First-principles data

Task: estimate the transition-state theory on optB88-vdW//r2SCAN+rVV10 result for the reaction O-[C5H13O2Si]* + MoO2Cl2 → O-MoO2Cl* + [C5H13O2Si]Cl at a full inhibitor layer of trimethoxy(propyl)silane (bound by Si(nPr)(OMe)3 + H* → SiC5H13O2* + CH4O; 2.0 per nm²) on amorphous WO3 with 4.1 OH per nm² (a model of tungsten's native oxide) (1.46 nm² cell, gas at 10 Pa) (remark: not checked against measurements; an unconfirmed saddle; one patch of a glass that a learned potential made; with estimated vibrations).
Answer: log k (base 10, k in s⁻¹) for the surface reaction from the adsorbed state at 400 °C 0.0

Q: What does r2SCAN+rVV10 give for the reaction [C6H5O]* + MoCl5 → Cl* + [C6H5O]MoCl4* at a full inhibitor layer of phenol (bound by phenol → C6H5O* + ½ H2; 2.7 per nm²) on clean tungsten (110) surface (1.48 nm² supercell)?
A: The q_Bader of the reacting W atom at the transition state is 0.08 e, the q_Bader of the reacting O atom at the transition state is -1.21 e, the q_Bader of the reacting Mo atom at the transition state is 1.68 e and the q_Bader of the reacting Cl atom at the transition state is -0.65 e.

Q: What does r2SCAN+rVV10 give for the reaction MoCl5 → MoCl4* + Cl* on Ru(0001), with a quarter layer of O in hcp hollows (2×2) (1.01 nm² cell) (remark: this method missed its lab check on barriers)?
A: The Ea from the adsorbed state is 0.04 eV and the energy of the transition state with respect to the separated reactants is -4.21 eV.

Q: What does r2SCAN+rVV10 give for the reaction Cu(dmap)2 → Cu(dmap)* + dmap* (Cu(dmap)2 = bis(1-dimethylamino-2-propoxo)copper) at a full inhibitor layer of aniline (bound by aniline → C6H6N* + ½ H2; 4.5 per nm²) on clean TiN(100) (1.78 nm² supercell) (remark: not checked against measurements; a surface atom is drawn up, over an unknown barrier; from a constrained structure, not a true saddle)?
A: The energy of the transition state with respect to the separated reactants is 3.89 eV and the change in transition-state energy on inhibition, inhibited minus uninhibited, most favourable site on each surface is 7.50 eV.

Q: What does r2SCAN+rVV10 give for MoCl5 adsorbed on a full inhibitor layer of benzoic acid (bound by PhCOOH + OH* → C7H5O2* + H2O; 4.5 per nm²) on a-Al2O3 slab with 7.2 surface OH per nm² (1.11 nm² supercell) (remark: not checked against measurements; one patch of a glass that a learned potential made; the slab has a lower form)?
A: The molecular adsorption energy (negative if bound) is -0.54 eV.

Task: estimate the transition-state theory on optB88-vdW//r2SCAN+rVV10 result for the reaction O-[C3H9Si]* + SiH2I2 → O-SiH2I* + [C3H9Si]I at a full inhibitor layer of (dimethylamino)trimethylsilane (bound by SiMe3(NMe2) + H* → SiC3H9* + C2H7N; 2.8 per nm²), less one molecule per cell, on a-SiO2 slab with 4.1 surface OH per nm² (10 Pa gas pressure, 1.45 nm² cell) (remark: not checked against measurements; one patch of a glass that a learned potential made; the slab has a lower form; with estimated vibrations).
Answer: log k (base 10, k in s⁻¹) for the surface reaction from the adsorbed state at 400 °C -4.9

Task: estimate the transition-state theory on rev-vdW-DF2//r2SCAN+rVV10 result for the reaction [C3H3N2]H* + Hf(NMe2)4 → [C3H3N2]Hf(NMe2)3* + HNMe2 (Hf(NMe2)4 = tetrakis(dimethylamido)hafnium) at a full inhibitor layer of imidazole (bound by imidazole + OH* → C3H3N2* + H2O; 3.3 per nm²), less one molecule per cell, on a-HfO2 slab with 6.7 surface OH per nm² (10 Pa gas pressure, 1.19 nm² cell) (remark: not checked against measurements; an unconfirmed saddle; one patch of a glass that a learned potential made; other bonds change too; with estimated vibrations).
Answer: log10 of the net rate per site in s⁻¹ at 150 °C, for this reaction in the absence of competing ones 4.1, log10 of the net rate per site in s⁻¹ at 250 °C, for this reaction in the absence of competing ones 4.1 and log10 of the net rate per site in s⁻¹ at 350 °C, for this reaction in the absence of competing ones 3.8

Task: estimate the transition-state theory on optB88-vdW//r2SCAN+rVV10 result for the reaction HfCl4 → HfCl3* + Cl* at a full inhibitor layer of 3-hexyne (bound by hexyne → C6H9* + ½ H2; 3.2 per nm²) on bare c-TaN(100) (distorted) (10 Pa gas pressure, 1.54 nm² cell) (remark: not checked against measurements; from a constrained structure, not a true saddle; its electronic state is in doubt; the ideal slab's distortion is peculiar to this cell; the inhibitors move aside, over an unknown barrier; with estimated vibrations).
Answer: Arrhenius activation energy of the reaction from the adsorbed state at 250 °C 1.69 eV, log k (base 10, k in s⁻¹) for the surface reaction from the adsorbed state at 250 °C -4.6, base-10 logarithm of the reverse rate coefficient in s⁻¹ at 250 °C 7.2 and log10 of the forward rate per site in s⁻¹ at 250 °C, ignoring the reverse reaction -12.3

Task: estimate the HSE06-D3(BJ)//r2SCAN+rVV10 result for the reaction C4H7O2* + H2O → nPrCOOH + OH* at a full inhibitor layer of butanoic acid (bound by nPrCOOH + NH2* → C4H7O2* + NH3; 4.3 per nm²) on amorphous Si3N4 with surface densities of 4.3 NH2 and 4.3 NH per nm² (1.16 nm² supercell) (remark: r2SCAN+rVV10 missed its lab check on layers' densities and losses; its edge-sharing tetrahedra may be unusually reactive; one patch of a glass that a learned potential made; the slab has a lower form).
Answer: reaction energy to the adsorbed products, relative to the separated reactants -0.47 eV, net reaction energy with reactants and products at infinite separation 0.10 eV and byproduct desorption energy, E_des 0.58 eV

Q: What does transition-state theory on optB88-vdW//r2SCAN+rVV10 give for the reaction C2F3O2* + H2O → CF3COOH + OH* at a full inhibitor layer of CF3COOH (bound by CF3COOH → C2O2F3* + ½ H2; 6.1 per nm²) on clean copper (111) surface (10 Pa gas pressure, 1.48 nm² cell) (remark: r2SCAN+rVV10 missed its lab check on layers' densities and losses)?
A: The base-10 logarithm of the reverse rate coefficient in s⁻¹ at 250 °C is 10.7, the kB T² d ln k_des/dT for the gaseous product at 250 °C is 0.90 eV, the 250 °C desorption rate constant of the gaseous product, as log10(k/s⁻¹) is 10.2 and the log10 of the probability of reaction per gas-surface collision at 250 °C is -4.6.

Q: What does optB88-vdW//r2SCAN+rVV10 give for the reaction Ru(tmm)(CO)3 → Ru(tmm)(CO)2* + CO (Ru(tmm)(CO)3 = tricarbonyl(trimethylenemethane)ruthenium) at a full inhibitor layer of pyridine (bound by pyridine → C5H4N* + H*; 2.0 per nm²), less one molecule per cell, on model native oxide of Mo: a-MoO3, 4.1 OH nm⁻² (1.46 nm² supercell) (remark: not checked against measurements; one patch of a glass that a learned potential made)?
A: The reaction energy to the adsorbed products, relative to the separated reactants is 0.25 eV and the net reaction energy with reactants and products at infinite separation is 0.58 eV.

Task: estimate the transition-state theory on rev-vdW-DF2//r2SCAN+rVV10 result for the reaction butanal → butanal* (bound by its C and its O, with one of the surface's OH pulled off it and onto the C) on model native oxide of Cu: Cu2O(100), bridging OH coverage 5.6 per nm² (10 Pa gas pressure, 1.43 nm² cell) (remark: this method missed its lab check on sticking probabilities).
Answer: Arrhenius activation energy of the reaction from the adsorbed state at 250 °C 0.84 eV, log k (base 10, k in s⁻¹) for the surface reaction from the adsorbed state at 250 °C 3.7, base-10 logarithm of the reverse rate coefficient in s⁻¹ at 250 °C 5.0 and log10 of the forward rate per site in s⁻¹ at 250 °C, ignoring the reverse reaction -3.7

Q: What does transition-state theory on rev-vdW-DF2//r2SCAN+rVV10 give for bis(ethylbenzene)molybdenum adsorbed on clean cobalt (0001) surface (10 Pa gas pressure, 1.47 nm² cell) (remark: this method missed its lab check on desorption; a structure isn't fully relaxed; the adsorbed molecule has a nearly broken bond)?
A: The log10 of the equilibrium fractional coverage by the intact molecule at 250 °C, ignoring reactions is 0.0.

Q: What does transition-state theory on r2SCAN+rVV10 give for MoF6 adsorbed on a full inhibitor layer of aniline (bound by aniline → C6H6N* + ½ H2; 2.6 per nm²) on clean molybdenum (110) surface (1.54 nm² supercell) (remark: not checked against measurements; each molecule is taken to wait as the bound ion; the adsorbed precursor is ionized, so this holds only at about one per cell; with estimated vibrations)?
A: The Arrhenius E_des for intact molecular desorption at 400 °C is 1.97 eV, the log10 of the pre-exponential factor for molecular desorption in s⁻¹ at 400 °C is 15.3, the base-10 logarithm of the rate constant for desorption of the intact molecule in s⁻¹ at 250 °C is -3.7, the base-10 logarithm of the rate constant for desorption of the intact molecule in s⁻¹ at 400 °C is 0.6 and the base-10 logarithm of the rate constant for desorption of the intact molecule in s⁻¹ at 550 °C is 3.3.

Task: estimate the transition-state theory on optB88-vdW//r2SCAN+rVV10 result for bis(cyclopentadienyl)nickel adsorbed on Si(100)-(2×1) with two H per dimer, one on each dimer atom (10 Pa gas pressure, 1.18 nm² cell) (remark: not checked against measurements).
Answer: log10 of the equilibrium fractional coverage by the intact molecule at 250 °C, ignoring reactions -6.6

Task: estimate the transition-state theory on rev-vdW-DF2//r2SCAN+rVV10 result for the reaction Hf(NMe2)4 → C8H23HfN4* + H* (by C-H scission; Hf(NMe2)4 = tetrakis(dimethylamido)hafnium) at a full inhibitor layer of butanethiol (bound by BuSH → C4H9S* + H*; 3.6 per nm²), less one molecule per cell, on bare CoSi2(111), ending in a Si-Co-Si trilayer (1.10 nm² cell, gas at 10 Pa) (remark: not checked against measurements; other bonds change too; with estimated vibrations).
Answer: base-10 logarithm of the reverse rate coefficient in s⁻¹ at 250 °C 7.5